Calculated properties

strained cells' levels (r2SCAN, without spin-orbit coupling) gives Mg3 Se1 Te2 [Cc, #9] a hole deformation potential of 2.1 eV.
r2SCAN predicts that CaMgAl3 [I-4m2] has a total magnetic moment per atom of 0.00 μB/atom.
AMSET without the carriers' screening of phonons (r2SCAN's bands fitted to HSE06's, with spin-orbit coupling) predicts that ordered Cd$_{0.2}$Zn$_{0.8}$Te [P3m1, #156] has a relative contribution of polar optical phonons to hole scattering in the pure crystal at 600 K of 91 %, an AMSET peak σS² along the most favorable axis divided by σS² along the least favorable axis at equal p-type doping and 600 K of 5.7, a peak thermoelectric power factor (PF) for holes along the most favorable axis calculated with AMSET at 600 K of 4.4 μW/(cm K²), an AMSET-predicted p-type electrical conductivity at a carrier density of 10¹⁹ cm⁻³ and T = 600 K of 38 S/cm and a hole drift mobility μ computed using AMSET at a carrier density of 10¹⁹ cm⁻³ and 600 K of 24 cm² V⁻¹ s⁻¹.
r2SCAN predicts that the (001) surface of Ag2Ga2Te3S [C2] has a specific surface energy of 0.33 J m⁻².
r2SCAN gives Ga1 N1 Ti1 V1 [P6$_3$mc, #186] a maximum local magnetic moment of 0.84 Bohr magnetons, a magnetic polarization J of 0.00 T, a magnitude of the spin polarization at the Fermi level of 0.00 % and an energy of the lowest non-ferromagnetic order relative to the ferromagnetic state of -36 meV per magnetic atom.
Boltzmann equation in r2SCAN+rVV10 predicts that Ca3AsN [Pnma] has an off-diagonal fraction κ$_{OD}$/κ$_L$ at room temperature (BTE, r2SCAN) of 16.71 %, a κ$_L$ anisotropy (max/min) at room temperature from the r²SCAN phonon BTE of 1.09, a minimum principal component of κ$_{ph}$(300 K) from the BTE at the r²SCAN level of 2.23 W/mK, a mean relative phonon linewidth at room temperature (BTE, r2SCAN) of 2.77 % and an average lattice thermal conductivity at room temperature from the Boltzmann transport equation with r2SCAN of 2.34 W/mK.
r2SCAN+rVV10 gives C1 N4 Ti5 [R$\bar{3}$m, #166] a bandwidth of hyperbolic dispersion of 0.00 eV, a chroma in the L*a*b* color space of 27, a lightness L* of 65, a CIE a* of 24, a CIE b* of 13 and a minimum plasma energy over polarizations of 6.17 eV.
AMSET without the carriers' screening of phonons (r2SCAN's bands fitted to HSE06's, with spin-orbit coupling) gives Cu2 Se3 Si1 Te1 Zn1 [Cm, #8] an AMSET-calculated electron mobility μ$_e$ at 600 K of 200 cm² V⁻¹ s⁻¹, a Seebeck coefficient calculated with AMSET at 600 K and an electron concentration of 10¹⁹ cm⁻³ of -236 μV K⁻¹, an electron mobility μ$_e$ at 600 K along the second-highest-mobility axis (AMSET) of 206 cm² V⁻¹ s⁻¹, an intrinsic electron–polar-phonon scattering rate at 600 K of 36.6 per ps, a relative contribution of polar optical phonons to electron scattering in the pure crystal at 600 K of 90 % and an n-type electrical conductivity from AMSET at a carrier density of 10¹⁹ cm⁻³ and T = 600 K of 206 S/cm.
r2SCAN, Reuss's bound at 300 K gives A15 Nb$_3$Au a bulk modulus (Reuss bound) at room temperature calculated with r²SCAN of 187.5 GPa.
r2SCAN predicts that C3 Hf1 Nb2 [P$\bar{3}$m1, #164] has a modulus of elasticity in shear of 212 GPa and a Young's modulus (Y) of 511 GPa.
HSE06 predicts that Sr3P2O2S6 [C2/m] has a computed smallest direct gap of 2.87 eV, a crystallographic density D$_x$ of 3.25 g cm⁻³ and an energy relative to competing phases of 137 meV/atom.
r2SCAN+rVV10 gives Li2Sr2Nb3O10 [I4/mmm] a formation energy from the elements of -3.03 eV/atom.